[ωB97M-V/SMD//B3LYP-D4 with no outer waters] aqueous [La(C3H3O4)(H2O)8]²⁺, tricapped trigonal prismatic, singlet, ligand bound by 1 carboxyl O, protonated at carboxyl O; ligand, in any protonation state: malonate: intrinsic atomic orbital (IAO) charge of the La atom = 1.71 e, intrinsic atomic orbital charge on the malonate ligand = -0.63 e, average IAO charge per water ligand = 0.12 e, intrinsic atomic orbital (IAO) charge of the most positive hydrogen = 0.433 e